Computed values

With r2SCAN + SOC, we obtain for BaBr8Na6 [Fm-3m] a spin-orbit-induced spin splitting in the valence band of 0.00 meV, a valence-band spin-splitting strength αv of 0.00 eV Å, a spin splitting ΔCB of 0.00 meV and a spin-splitting parameter α of the conduction band of 0.00 eV Å.